Calculated properties

crystal	space group	case	method	remark	result	experimental value
Al5Co2Ni2Ru	Cm	Ag_Co (14-fold site), 1 out of 6	MS-PBEl	doubtful: it includes the strain energy of another functional's geometry	substitutional energy 1.42 eV	-
Mg2NiO3(11-20) surface	P-3m1	6.0 Å thick	PBEsol+DMFT	-	highest long-lived on-site d-electron moment in the paramagnetic (PM) phase 1.901 μB; largest equal-time local magnetic moment of any d shell 1.928 μB	-
Ni3Sr2	P-3m1	-	PBEsol	-	E_form -0.08 eV/atom	-
chalcopyrite AgAlS2	I-42d	Bi_S, 1 out of 16	SCAN+rVV10	-	theoretical largest spacing between adjacent energy levels near the Fermi level 0.938 eV; theoretical occupied-unoccupied gap 0.144 eV	undoped AgAlS2 (chalcopyrite, I-42d): band gap = 3.13 eV
hexagonal B2Mg	-	Co_Mg, 1 out of 8	r2SCAN	-	substitutional energy 0.72 eV	-
AlFeRuTi(110) surface	F-43m	6.3 Å thick	LDA	-	WF 4.55 eV	-
Ru3Ti2Zr(110) surface	P4/mmm	8.8 Å thick	GAM	-	electronic density of states near the Fermi level (within about 0.2 eV) 0.765 states/eV per atom	-
GaIr4SnU4	P4/m	-	PBEsol	-	atomic volume 19.6 Å^3/atom	-
GeMnSc	P4/nmm	-	r2SCAN	doubtful	elastic tensor component C44 65.20 GPa; Poisson's ratio (Voigt–Reuss–Hill average) 0.203; polycrystalline longitudinal elastic wave velocity vl 5.852 km/s; polycrystalline shear wave velocity 3.573 km/s; θD from elastic constants 449.4 K	-
AsCd2Sb3Sn2	C2	neutral He_i, 32-site supercell	HSE06	-	theoretical occupied-unoccupied gap 0.114 eV	-
C4FeHgN4S4	I-4	B_C, 25% B-doped	PBEsol	-	electronic density of states near the Fermi level (within about 0.4 eV) 0.080 states/eV per atom; spin polarization near the Fermi level 5.82 %; M_tot per cell 5 μB; maximum local spin moment 3.359 μB	-
AlAsB2P2	-	(100) film, ~9 Å thick, indexed on the ordered crystal's axes, outermost As replaced by Sb	PBEsol	-	electronic density of states near the Fermi level (within about 0.2 eV) 0.151 states/eV per atom	-